Calculated properties

With DFT-LDA, we obtain for PtNi3Si4 (R3) a cell length a of 6.469 Å, a cell parameter along the c axis of 7.834 Å, a mass density of 8.484 g/cm³, a mean nearest-neighbor separation of 2.345 Å, a minimum first-shell coordination distance d_min of Si of 2.323 Å and a d_max from Si to its first coordination shell of 2.993 Å.
Calculations on Ta5N6 (P63/mcm) (-2% (0001) biaxial strain) with GGA-PBEsol yield a cell length a of 5.068 Å, a cell parameter along the c axis of 10.49 Å, a mass density of 14.07 g/cm³, a mean nearest-neighbor separation of 2.124 Å, a minimum first-shell coordination distance d_min of N of 2.115 Å and a d_max from N to its first coordination shell of 2.175 Å. Experiment gives unstrained Ta5N6 (hexagonal, P63/mcm) a = 5.16, c = 10.27 Å (X-ray and neutron diffraction).
Calculations on AuAlI4 (C2/m) (at 3 GPa) with PBE+D3(BJ) yield a cell length a of 13.10 Å, a lattice constant b of 3.937 Å, a cell parameter along the c axis of 7.146 Å, a mass density of 6.854 g/cm³, a mean nearest-neighbor separation of 2.661 Å and a mean distance between the aluminum site and the 6 closest atoms of 2.756 Å.
With GGA-PBEsol, we obtain for PdAuSn4Sb4 (C222) (uniaxially strained by +2.4% along [010]) a cell length a of 6.388 Å, a lattice constant b of 12.07 Å, a cell parameter along the c axis of 6.475 Å, a mass density of 8.416 g/cm³, a mean nearest-neighbor separation of 2.820 Å and a minimum first-shell coordination distance d_min of Au of 2.891 Å.
With GGA-PBEsol, we obtain for HfTiNb2N4 (P2/m) (uniaxially strained by +0.5% along [001]) a cell length a of 5.325 Å, a lattice constant b of 3.076 Å, a cell parameter along the c axis of 5.409 Å, a mass density of 9.299 g/cm³, a mean nearest-neighbor separation of 2.163 Å and a minimum first-shell coordination distance d_min of Ti of 2.141 Å.
Calculations on SnZnO2 (P21/m) with PBE+D3(BJ) yield a cell length a of 4.807 Å, a lattice constant b of 3.434 Å, a cell parameter along the c axis of 7.396 Å, a mass density of 5.961 g/cm³, a mean nearest-neighbor separation of 2.057 Å and a conventional-cell β of 99.54 degrees.
Calculations on CdCrF4 (I4/mcm) with GGA-PBE yield a cell length a of 5.485 Å, a cell parameter along the c axis of 10.67 Å, a mass density of 4.976 g/cm³, a mean nearest-neighbor separation of 2.050 Å, a minimum first-shell coordination distance d_min of Cr of 1.984 Å and a d_max from Cr to its first coordination shell of 1.984 Å.
Calculations on TaMoSn2S8 (Pmm2) with r2SCAN+D3(BJ) yield a cell length a of 3.422 Å, a lattice constant b of 12.04 Å, a cell parameter along the c axis of 6.160 Å, a mass density of 5.045 g/cm³ and a mean nearest-neighbor separation of 2.472 Å.
With GGA-PBEsol, we obtain for GeSi2 (P-3m1) (+1% (0001) biaxial strain) a cell length a of 3.934 Å, a cell parameter along the c axis of 9.484 Å, a mass density of 3.365 g/cm³, a mean nearest-neighbor separation of 2.369 Å, a minimum first-shell coordination distance d_min of Si of 2.351 Å and a d_max from Si to its first coordination shell of 2.404 Å.
Calculations on lead sulphide (PbS) (Cmcm) with r2SCAN+rVV10 yield a cell length a of 4.130 Å, a lattice constant b of 11.73 Å, a cell parameter along the c axis of 4.259 Å, a mass density of 7.700 g/cm³ and a mean nearest-neighbor separation of 2.682 Å. Experiment gives PbS (galena, Fm-3m) a density of 7.58 g/cm³ (specific gravity).
Calculations on Na2LiCrF7 (Ima2) with PBE+U yield a cell length a of 10.15 Å, a lattice constant b of 7.464 Å and a cell parameter along the c axis of 7.507 Å.
Calculations on hafnium zirconate (HfZrO4) (Pmmn) (uniaxially strained by +1.6% along [001]) with GGA-PBE yield a cell length a of 3.600 Å, a lattice constant b of 3.600 Å, a cell parameter along the c axis of 10.68 Å, a mass density of 8.008 g/cm³, a mean nearest-neighbor separation of 2.065 Å and a minimum first-shell coordination distance d_min of Zr of 2.070 Å.
With r2SCAN meta-GGA, we obtain for Si3GeSn2 (Imm2) (-1% biaxial strain in the (001) plane) a cell length a of 4.059 Å, a lattice constant b of 4.087 Å, a cell parameter along the c axis of 17.83 Å, a mass density of 4.427 g/cm³, a mean nearest-neighbor separation of 2.470 Å and a minimum first-shell coordination distance d_min of Sn of 2.563 Å.
Calculations on CdSnSiGeO7 (P1) (-1.2% uniaxial strain along [010]) with r2SCAN meta-GGA yield a cell length a of 4.779 Å, a lattice constant b of 5.421 Å, a cell parameter along the c axis of 5.538 Å, a mass density of 5.381 g/cm³, a mean nearest-neighbor separation of 1.755 Å and a minimum first-shell coordination distance d_min of O of 1.609 Å.
With r2SCAN meta-GGA, we obtain for Ag3Al5 (P4/mmm) (+1% biaxial strain in the (001) plane) a cell length a of 4.088 Å, a cell parameter along the c axis of 8.025 Å, a mass density of 5.676 g/cm³, a mean nearest-neighbor separation of 2.861 Å, a minimum first-shell coordination distance d_min of Al of 2.858 Å and a d_max from Al to its first coordination shell of 2.891 Å.
Calculations on La2Si2O7 (P21/m) with r2SCAN meta-GGA yield a cell length a of 5.125 Å, a lattice constant b of 8.667 Å, a cell parameter along the c axis of 7.613 Å, a mass density of 4.545 g/cm³, a mean nearest-neighbor separation of 1.758 Å and a conventional-cell β of 105.5 degrees. In experiments on La2Si2O7 (type G (pseudo-orthorhombic, P21/n), P21/c), the density is 4.71 g/cm³ (powder, X-ray density).
With GGA-PBE, we obtain for BaCaMg2Zn2 (Amm2) (+1% (100) biaxial strain) a cell length a of 9.635 Å, a lattice constant b of 6.299 Å, a cell parameter along the c axis of 10.64 Å, a mass density of 3.669 g/cm³, a mean nearest-neighbor separation of 3.070 Å and a minimum first-shell coordination distance d_min of Mg of 2.888 Å.
With r2SCAN meta-GGA, we obtain for MgZn3O4 (P3m1) (+1% (0001) biaxial strain) a cell length a of 3.284 Å, a cell parameter along the c axis of 10.25 Å, a mass density of 4.932 g/cm³, a mean nearest-neighbor separation of 1.980 Å, a minimum first-shell coordination distance d_min of Zn of 1.982 Å and a d_max from Zn to its first coordination shell of 1.996 Å.
Calculations on PtCoNiSi6 (I4mm) (at 6 GPa) with GGA-PBEsol yield a cell length a of 3.767 Å, a cell parameter along the c axis of 16.81 Å, a mass density of 6.700 g/cm³, a mean nearest-neighbor separation of 2.306 Å and a mean distance between the platinum site and the 8 closest atoms of 2.456 Å.
With GGA-PBE, we obtain for Sc2Ta2Al3GaSi4 (C2) (-3% biaxial strain in the (001) plane) a cell length a of 8.835 Å, a lattice constant b of 8.362 Å, a cell parameter along the c axis of 5.171 Å, a mass density of 6.214 g/cm³, a mean nearest-neighbor separation of 2.628 Å and a minimum first-shell coordination distance d_min of Ga of 2.641 Å.
Calculations on Y3TiO6 (P-62m) (-1% (0001) biaxial strain) with r2SCAN meta-GGA yield a cell length a of 6.761 Å, a cell parameter along the c axis of 4.268 Å, a mass density of 4.036 g/cm³, a mean nearest-neighbor separation of 2.056 Å, a minimum first-shell coordination distance d_min of Ti of 1.890 Å and a d_max from Ti to its first coordination shell of 2.134 Å.
With r2SCAN meta-GGA, we obtain for Ag3CuIn8 (C222) (-1.6% uniaxial strain along [100]) a cell length a of 5.495 Å, a lattice constant b of 9.537 Å, a cell parameter along the c axis of 9.903 Å, a mass density of 8.355 g/cm³, a mean nearest-neighbor separation of 2.851 Å and a minimum first-shell coordination distance d_min of Cu of 2.748 Å.
Calculations on TiPdSi2 (Pmn21) (uniaxially strained by +2% along [100]) with GGA-PBE yield a cell length a of 3.994 Å, a lattice constant b of 5.784 Å, a cell parameter along the c axis of 5.068 Å, a mass density of 5.969 g/cm³, a mean nearest-neighbor separation of 2.558 Å and a minimum first-shell coordination distance d_min of Ti of 2.605 Å.
Calculations on Mn3BPO7 (Cm) with PBE+U yield a cell length a of 10.20 Å, a lattice constant b of 13.21 Å, a cell parameter along the c axis of 5.081 Å and a conventional-cell β of 119.8 degrees.